[DFT-r2SCAN] (10-11) grain boundary in Ru with interstitial S at site 1 and substitutional S at the tight site: segregation energy normalized by the number of defects = -1.26 eV, grain-boundary energy γGB = -2.48 J m-2, volume expansion per unit boundary area = 2.17 angstrom, specific grain boundary resistance = 1.330 fΩ m²
[r²SCAN (VASP, relaxed)] As substituting for Si in plane 4 (site 1, 4 Si neighbors) at the a-Ti0.50Si0.50/Si interface, sample 3: segregation energy E_seg from the bulk = -0.0304 eV, electron Schottky barrier shift ΔφBn = -0.303 eV, added volume ΔV from the dopant = 5.42 Å³
[kinetic Monte Carlo on the mean of r²SCAN and BEEF-vdW] oxygen on Mo(110), after 1000 L of O2 at 250 K: atomic oxygen coverage Θ = 1 ML
[DFT-r2SCAN] Ga for Si in plane 3 (site 2, with 4 Si as neighbours) at a contact of amorphous Ti0.50Si0.50 on Si, sample 22: added volume ΔV from the dopant = 1.49 Å³, post-dopant-removal residual energy = 0.00075 eV, magnitude of the residual volume change after removing the dopant = 0.054 Å³
[PET-MAD (a learned potential)] chemisorbed O on 1 ML Ni/Ag(111) strained by -3%: ΔE_ads(O, θ = 1/4 ML) = -4.63 eV, energy of adsorption of additional oxygen from 1/4 up to 1/2 monolayer coverage = -3.92 eV, E_ads(O) from 1/2 to 1 ML = -2.48 eV, out-of-plane O vibration frequency at 1/4 monolayer = 346 cm^-1
[LDA (SIESTA, on a learned potential's structure, single-ζ)] Mo Σ13(320) GB (configuration 2) with the atoms at its large-volume site and its small-volume site each replaced by S: specific grain boundary resistance = 1.183 fΩ m²
[DFT-r2SCAN] B substituting for Si in plane 5 (site 4, 4 Si neighbors) at the a-Ti0.50Si0.50/Si interface, sample 1: added volume ΔV from the dopant = -12.0 Å³, post-dopant-removal residual energy = 0.00054 eV, magnitude of the residual volume change after removing the dopant = 0.089 Å³
[DFT-r2SCAN] Σ5(310) Cu GB interstitially co-doped with S at position 1 and O at position 2: segregation energy normalized by the number of defects = -1.32 eV, grain-boundary energy γGB = -1.12 J m-2, volume expansion per unit boundary area = 1.33 angstrom
[the mean of r²SCAN and BEEF-vdW] oxygen on two atomic layers of rhenium supported on the (0001) face of titanium (remark: the structure didn't stay intact): ΔE_ads(O, θ = 1/4 ML) = -3.87 eV, energy of adsorption of additional oxygen from 1/4 up to 1/2 monolayer coverage = -4.26 eV, E_ads(O) from 1/2 to 1 ML = -2.76 eV, adsorption-induced work-function shift ΔΦ at θ = 1/4 ML = -0.09 eV, energy to exchange the top two layers with adsorbed oxygen = 0.00 eV per atom
[a tunnelling model on r²SCAN (VASP, relaxed, spin orbit: False)] Sn for Si in plane 2 (site 2, with 2 Ti and 4 Si as neighbours) at a contact of amorphous Ti0.50Si0.50 on Si, sample 9: log10(contact resistivity in ohm-cm²) = -9.34
[DFT-r2SCAN] a Σ13(510) grain boundary in Cu, second form: grain-boundary energy γGB = 1.06 J m-2, volume expansion per unit boundary area = 0.339 angstrom, specific grain boundary resistance = 0.1449 fΩ m²
[r²SCAN (CP2K, on a learned potential's structure)] O hopping along Si⁰-Si²⁺-NH(for O) at a Si(001)/SiO2 interface, model B (entry 33: Si-Si 2.37 Å, Si-O-Si 143°) at +1.0% strain: defect formation energy E_form, taking the atom in crystalline silicon as the reference = -1.45 eV, ΔE of the hop = 4.27 eV
[PET-MAD (a learned potential)] Σ27(115) grain boundary in Ir with substitutional Cl at the tight site: segregation energy normalized by the number of defects = -1.03 eV, volume expansion per unit boundary area = 0.717 angstrom
[MP2 (PySCF, basis: jun-cc-pV(Q+d)Z)] the insertion of SiHF into H3Si-Cl: E(separated reactants) − E(complex) = 20.76 kJ/mol, barrier to insertion = 8.25 kJ/mol
[PET-MAD (a learned potential)] H migration along Si⁰–Ge–CH2 (Ge on the Si²⁺ site, CH2 on the O site) at the Si(110)/SiO2 interface under +5.5% strain (model H, entry 20, Si–Si = 2.40 Å, ∠Si–O–Si = 129°): ΔE of the hop = 0.310 eV, Em = 1.62 eV
[LDA (SIESTA, on a learned potential's structure, single-ζ)] a Σ19(331) grain boundary in Cu with S for its roomy atom: specific grain boundary resistance = 0.9477 fΩ m²
[r²SCAN (VASP, relaxed)] In-doped a-Ti0.50Si0.50/Si contact sample 11 (dopant on Si site 1, layer 1, coordination: 3 Ti + 3 Si): segregation energy E_seg from the bulk = -1.53 eV, electron Schottky barrier shift ΔφBn = 0.0245 eV, added volume ΔV from the dopant = 7.42 Å³
[a tunnelling model on r²SCAN (VASP, relaxed, spin orbit: False)] interstitial Sb in the amorphous film of an a-Ti0.50Si0.50/Si contact (site 1, 1 Ti and 8 Si neighbors, sample 1): log10(contact resistivity in ohm-cm²) = -9.34
[HSE06 (CP2K, on relaxed structures, auxiliary basis: admm-tz2p)] Si hopping along O-Si⁴⁺-NH(for O) at a rough Si(001)/SiO2 interface (around 1: Si-O-Si 115° and 132°) at +3.9% strain: defect formation energy E_form, taking the atom in crystalline silicon as the reference = 3.51 eV, ΔE of the hop = 1.37 eV
[PET-MAD (a learned potential, grain ang: 20, relaxed ang: 14)] (10-11) Ru GB with C solute in interstitial void 1: segregation energy normalized by the number of defects = -0.457 eV, grain-boundary energy γGB = -0.158 J m-2, volume expansion per unit boundary area = 0.438 angstrom
[DFT-r2SCAN] arsenic dopant replacing germanium at site 3 of atomic plane 2 (coordinated by 1 Ge and 3 Si) at the interface between Si0.5Ge0.5 and amorphous Ti0.50(Si,Ge)0.50, sample 11: added volume ΔV from the dopant = 0.414 Å³, post-dopant-removal residual energy = 0.00077 eV, magnitude of the residual volume change after removing the dopant = 0.052 Å³
[kinetic Monte Carlo on r²SCAN (VASP)] oxygen on W(110), after 100 L of O2 at 350 K: atomic oxygen coverage Θ = 0.73 ML
[PET-MAD (a learned potential, unrelaxed)] Se substituting for Si in plane 4 (site 1, 4 Si neighbors) at the a-Ti0.33Si0.67/Si interface, sample 1: segregation energy E_seg from the bulk = -0.157 eV
[PET-MAD (a learned potential)] Σ7(123) grain boundary in Rh with H in hole 1 and H for its roomy atom and P for its tight atom: segregation energy normalized by the number of defects = -0.668 eV, grain-boundary energy γGB = 0.0906 J m-2, volume expansion per unit boundary area = 0.727 angstrom